First-principles data

With DFT-r2SCAN, we obtain for LiN3 (I-4m2) an average volume per atom of 13.3 Å3/atom.